compound, case, functional, remark, energy of the heaped or upright form less the flat-lying form [eV]
3-atom Cu cluster on α-cristobalite SiO₂(101) at 4.9 F nm⁻², before reaction with the surface, r²SCAN+rVV10, this method missed its lab check; the flat form isn't level, -0.13